Simulation summary

## gaseous WHF⁻, anion of: fluorohydridotungsten
ωB97M-V//ωB97X-D3(BJ) results
remark: a ground state's spin is unsure
ground-state spin multiplicity: 4

## gaseous Cr(CO)6⁺, cation of: hexacarbonylchromium
ωB97M-V//ωB97X-D3(BJ) results
ground-state spin multiplicity: 2

## gaseous Nb(NtBu)(OH), name: (tert-butylimido)(hydroxo)niobium
ωB97M-V//ωB97X-D3(BJ) results
remark: a ground state's spin is unsure
ground-state spin multiplicity: 3

## gaseous SnMe2(OMe)⁺, cation of: methoxodimethyltin
ωB97M-V//ωB97X-D3(BJ) results
ground-state spin multiplicity: 1